Calculated properties

Calculations on a neutral Si antisite on the In site in chromium indium silicide (Cr$_{6}$InSi) in Pm$\bar{3}$, cubic (32-site supercell, all Δμ = 0 relative to the elemental phases) with r2SCAN (remark: doubtful) yield a defect formation energy of -2.57 eV. Calculations on a neutral vacant Ru site in ruthenium bismuth oxide (Ru$_{2}$BiO$_{6}$) in P$\bar{3}$1m, trigonal (27-site supercell, all Δμ = 0 relative to the elemental phases) with SevenNet-0 (machine-learned potential) yield a defect formation energy of 2.88 eV. Calculations on a neutral vacant Ge site (site 2 of 5) in tin germanide (Sn$_{3}$Ge$_{5}$) in Cm, monoclinic (Ge-rich limit, 32-atom supercell) with PET-OMat-S (machine-learned potential) yield a defect formation energy of 1.46 eV. With PBEsol, we obtain for a neutral Cl self-interstitial in CsCu$_{2}$Cl$_{2}$I in P2$_{1}$/m, monoclinic (24-site supercell, all Δμ = 0 relative to the elemental phases) (remark: doubtful) a defect formation energy of 0.10 eV. Calculations on a neutral Po antisite on the Sc site in ScPoBr in Pmmn, orthorhombic (24-site supercell, all Δμ = 0 relative to the elemental phases) with r2SCAN+D3(BJ) yield a defect formation energy of 4.50 eV. Calculations on a neutral vacant In site (site 4 of 4) in In$_{4}$Ga$_{3}$As$_{6}$Sb in R3m, rhombohedral (42-site supercell, all Δμ = 0 relative to the elemental phases) with r2SCAN (remark: doubtful) yield a defect formation energy of 3.52 eV. Calculations on a neutral vacant N site (next to 4 Al) in Ga$_{2}$Al$_{4}$N$_{3}$As$_{3}$ in P3m1, trigonal (36-site supercell, all Δμ = 0 relative to the elemental phases) with r2SCAN yield a defect formation energy of 3.69 eV. Calculations on a neutral Mo vacancy (next to 3 S and 3 Se) in Mo2SSe2Te in Pmn21 (24-atom cell, from the pure elements) with PET-OMAD-S (machine-learned potential) (remark: doubtful: it includes the strain energy of another functional's geometry) yield a defect formation energy of 5.28 eV. Calculations on a neutral H interstitial in Zr$_{7}$C$_{2}$N$_{5}$ in C2/m, monoclinic (42-site supercell, all Δμ = 0 relative to the elemental phases) with HSE06 (remark: doubtful: it includes the strain energy of another functional's geometry) yield a defect formation energy of 1.19 eV. With r2SCAN+SOC, we obtain for a neutral vacant Ga site (next to 4 P) in Ga$_{4}$NP$_{2}$As in Pmm2, orthorhombic (32-site supercell, all Δμ = 0 relative to the elemental phases) a defect formation energy of 4.32 eV. With r2SCAN, we obtain for a neutral Ag interstitial in Ca2Pd3AgAs4 in P-4m2 (40-atom cell, from the pure elements) a defect formation energy of 1.68 eV. With r2SCAN, we obtain for a neutral Ga antisite on the N site (next to 1 Ga) in calcium indium gallium nitride (Ca$_{2}$InGaN$_{2}$) in P4mm, tetragonal (24-site supercell, all Δμ = 0 relative to the elemental phases) (remark: doubtful) a defect formation energy of 4.34 eV. Calculations on a neutral Se antisite on the S site (site 2 of 5) in a sheet of Hf$_{2}$TiS$_{5}$Se (27-site supercell, all Δμ = 0 relative to the elemental phases) with HSE06 (remark: doubtful: it includes the strain energy of another functional's geometry) yield a defect formation energy of 0.28 eV. Calculations on a neutral vacant Cu site in La$_{2}$Cu$_{3}$Al intermetallic in P6$_{3}$/mmc, hexagonal (36-site supercell, all Δμ = 0 relative to the elemental phases) with MACE-MPA-0 (machine-learned potential) yield a defect formation energy of 0.97 eV. Calculations on a neutral Ga antisite on the Sb site (site 2 of 6) in indium gallium antimonide (In$_{7}$GaSb$_{8}$) in Pmm2, orthorhombic (32-site supercell, all Δμ = 0 relative to the elemental phases) with r2SCAN (remark: doubtful) yield a defect formation energy of 1.35 eV. With BEEF-vdW, we obtain for a neutral Te antisite on the Se site in a sheet of ZrSeTe (48-site supercell, all Δμ = 0 relative to the elemental phases) (remark: doubtful: it includes the strain energy of another functional's geometry) a defect formation energy of 0.75 eV. Calculations on a neutral Ga antisite on the Sc site in scandium indium gallium nitride (ScInGa$_{2}$N$_{4}$) in C2/m, monoclinic (32-site supercell, all Δμ = 0 relative to the elemental phases) with PET-OMat-S (machine-learned potential) yield a defect formation energy of 3.75 eV. With PBEsol, we obtain for a neutral K self-interstitial in potassium barium tantalum oxide (KBaTa$_{2}$O$_{6}$) in Fm$\bar{3}$m, cubic (30-site supercell, all Δμ = 0 relative to the elemental phases) a defect formation energy of 5.65 eV. Calculations on a neutral vacant P site (site 2 of 3) in Nb$_{8}$As$_{3}$P$_{5}$ in Cmm2, orthorhombic (32-site supercell, all Δμ = 0 relative to the elemental phases) with r2SCAN+SOC (remark: doubtful: it includes the strain energy of another functional's geometry) yield a defect formation energy of 4.49 eV. Calculations on a neutral vacant In site (6-fold site) in palladium indium sulfide (Pd$_{3}$In$_{2}$S$_{2}$) in R$\bar{3}$m, rhombohedral (28-site supercell, all Δμ = 0 relative to the elemental phases) with HSE06 (remark: doubtful: it includes the strain energy of another functional's geometry) yield a defect formation energy of 1.53 eV. With HSE06, we obtain for a neutral vacant Ni site (site 1 of 3) in cobalt nickel germanide (CoNi$_{3}$Ge$_{4}$) in Pm, monoclinic (32-site supercell, all Δμ = 0 relative to the elemental phases) (remark: doubtful: it includes the strain energy of another functional's geometry) a defect formation energy of 1.44 eV. Calculations on a neutral vacant Si site in strontium calcium zinc silicide (SrCaZn$_{2}$Si$_{2}$) in P$\bar{3}$m1, trigonal (24-site supercell, all Δμ = 0 relative to the elemental phases) with PET-OMAD-S (machine-learned potential) yield a defect formation energy of 1.96 eV. Calculations on a neutral vacant Bi site in Ti$_{3}$Bi intermetallic in Pm$\bar{3}$n, cubic (Ti-rich limit, 32-atom supercell) with r2SCAN yield a defect formation energy of 3.40 eV. With HSE06, we obtain for a neutral N antisite on the P site (site 2 of 4) in Ga$_{6}$AlN$_{3}$P$_{4}$ in R3m, rhombohedral (56-site supercell, all Δμ = 0 relative to the elemental phases) (remark: doubtful: it includes the strain energy of another functional's geometry) a defect formation energy of 0.13 eV.